{"formula": "Co2Be9Al", "sg": "P-4m2", "case": "spin-orbit: if heavy", "xc": "r²SCAN", "r2SCAN electron-phonon resistivity at 300 K in the lowest-resistivity direction, including any SOC correction [micro-ohm cm]": 16.53, "r2SCAN electrical resistivity anisotropy ratio (max/min, including any SOC correction)": 1.19, "phonon-limited resistivity at 77 K from the Ziman formula (r2SCAN, including any spin-orbit correction) [micro-ohm cm]": 0.71, "temperature coefficient of resistivity (TCR) due to electron-phonon scattering at 300 K [% per K]": 0.515, "τ_Drude (300 K, r2SCAN, SOC-corrected where applicable) [fs]": 22.2, "Drude plasma frequency from r2SCAN, SOC-corrected where applicable [eV]": 3.55}
{"formula": "Sb₂Te", "sg": "No. 164", "xc": "G₀W₀@r2SCAN", "G0W0 electron lifetime at 2 eV [fs]": 12.1, "inelastic mean free path (IMFP) of 2 eV electrons from G₀W₀ [nm]": 14.5, "inelastic mean free path (IMFP) of 5 eV electrons from G₀W₀ [nm]": 2.2, "τh at 2 eV (G₀W₀) [fs]": 7.8, "hot-hole inelastic mean free path λh at 2 eV from one-shot GW [nm]": 9.2}
{"formula": "AlPTe₄", "sg": "No. 112", "case": "temperature: 900, bands: hse06, carriers: electrons, doping: 19", "xc": "phonons at Γ and the response to a field (r2SCAN+rVV10)", "static relative permittivity supplied to AMSET": 14.0, "effective polar phonon energy [meV]": 11}
{"formula": "ordered Hf₀.₅Zr₀.₅N", "sg": "No. 141", "xc": "anisotropic Eliashberg theory in r2SCAN", "superconducting transition temperature from anisotropic Eliashberg theory with the r2SCAN functional [K]": 12.8}
{"formula": "Ta₂CSe₂", "sg": "No. 164", "xc": "r2SCAN+D4", "atomic volume [Å³/atom]": 17.5}
{"formula": "Ti₂NbTe₆", "sg": "No. 162", "xc": "rev-vdW-DF2", "density [g/cm³]": 6.66, "energy relative to the most stable decomposition products [meV atom⁻¹]": 24, "D(EF) [per eV per atom]": 0.66}
{"formula": "W₅Al₃ (110)", "sg": "No. 123", "xc": "r²SCAN", "surface energy σ [J/m2]": 1.88}
{"formula": "Ti3CN", "sg": "C2/m", "xc": "r²SCAN", "formation energy from the elements [eV atom⁻¹]": -1.32}
{"formula": "CaCuP₃", "sg": "No. 19", "xc": "r²SCAN", "bulk modulus K [GPa]": 75}
{"formula": "Pd₅Cu₅B₂", "sg": "No. 216", "xc": "r2SCAN, from the optical spectrum", "free-carrier plasma energy [eV]": 3.15}
{"formula": "chalcopyrite MgSiN₂", "xc": "r²SCAN", "density [g/cm³]": 3.16, "cohesive energy (E_coh) [eV atom⁻¹]": 5.33, "observed": "MgSiN2 (Pna21): density = 3140 kg/m³ (ceramic, 300 K)"}
{"formula": "Rb4Au3Cl", "sg": "Im-3m", "case": "carriers: holes", "xc": "full matrix elements in PBEsol, on HSE06's bands", "full-matrix-element hole mobility [cm² V⁻¹ s⁻¹]": 100}
{"formula": "AgC2N3", "sg": "P21/m", "case": "(100) surface", "xc": "r2SCAN+rVV10", "remark": "perhaps lowered by a distortion", "surface energy σ [J/m2]": 0.19}
{"formula": "NbMoSi₄", "sg": "No. 123", "xc": "r²SCAN", "shear modulus G [GPa]": 168, "Young's modulus (Y) [GPa]": 394}
{"formula": "CsMo3O9", "sg": "P6/mmm", "xc": "r2SCAN+rVV10", "magnetization M [Bohr magnetons per atom]": 0.00}
{"formula": "SnGeSeS", "sg": "Pmc21", "xc": "r2SCAN+rVV10", "density [g/cm³]": 5.21, "energy relative to the most stable decomposition products [meV atom⁻¹]": 41, "cohesive energy (E_coh) [eV atom⁻¹]": 3.67}